Crystal & Symmetry & Functional & Bulk modulus [GPa] \\
\hline
trigonal Nb$_{6}$Mo$_{2}$Ga & P$\bar{3}$m1 & r2SCAN & 194 \\
triclinic Cu$_{5}$Cr$_{2}$O$_{10}$ & P$\bar{1}$ & r2SCAN+U & 69 \\
O3-type NaCrS$_{2}$ & R$\bar{3}$m & r2SCAN & 66 \\
cubic AuIr$_{2}$S$_{4}$ & Fd$\bar{3}$m & r2SCAN & 129 \\
monoclinic Sr$_{12}$P$_{5}$N$_{2}$ & C2/m & r2SCAN+rVV10 & 39 \\
orthorhombic Ba$_{3}$BPS$_{7}$ & Pnma & r2SCAN+rVV10 & 37 \\
tetragonal WRu$_{4}$Al$_{3}$ & I4/mmm & r2SCAN & 252 \\
monoclinic CuNiS$_{4}$ & C2/c & r2SCAN+rVV10 & 38 \\
monoclinic Y$_{5}$SeS$_{4}$ & C2/m & r2SCAN & 95 \\
NiCo5O12 & P-1 & r2SCAN+U+rVV10 & 81 \\
Hf3Ni4Si4 & Immm & r2SCAN & 189 \\
monoclinic MnInVF$_{6}$ & C2 & r2SCAN+U & 34 \\
trigonal SnGe$_{2}$Se$_{3}$ & P3m1 & r2SCAN+rVV10 & 38 \\
tetragonal PdAl$_{5}$ & I4/mcm & r2SCAN & 102 \\
ErAgSe2 & P212121 & r2SCAN & 59 \\
Pb2HoAl3O8 & Pn-3m & r2SCAN & 110 \\
tetragonal Li$_{2}$SnF$_{6}$ & P4$_{2}$/mnm & r2SCAN & 55 \\
tetragonal YCoSn$_{3}$ & I4mm & r2SCAN & 76 \\
monoclinic La$_{3}$Cu$_{2}$Si$_{4}$ & C2/m & r2SCAN & 91 \\
CaLaAu2Zn2 & P-3m1 & r2SCAN & 62 \\
La3AuSnS7 & P63 & r2SCAN & 62 \\
triclinic Cs$_{2}$PSe$_{5}$ & P$\bar{1}$ & r2SCAN+rVV10 & 14 \\
cubic Sc$_{6}$ZrS$_{8}$ & Fm$\bar{3}$m & r2SCAN & 95 \\
triclinic ZnGa$_{3}$ON$_{3}$ & P1 & r2SCAN & 180 \\
rhombohedral La$_{2}$Rh$_{3}$Si & R$\bar{3}$m & r2SCAN & 134 \\
tetragonal Sc$_{3}$AuGa$_{2}$ & P4/mmm & r2SCAN & 93 \\
cubic CoGaCr$_{4}$S$_{8}$ & F$\bar{4}$3m & r2SCAN & 95 \\
monoclinic Cu$_{3}$GeSe$_{2}$S$_{2}$ & C2 & r2SCAN & 79 \\
MgZrPdCu & F-43m & r2SCAN & 120 \\
monoclinic LaCuAg & C2/m & r2SCAN & 68 \\
tetragonal Ca$_{5}$PtAg$_{4}$ & P4/mmm & r2SCAN & 46 \\
monoclinic Sc$_{6}$PtAs$_{2}$S$_{3}$ & C2/m & r2SCAN & 95 \\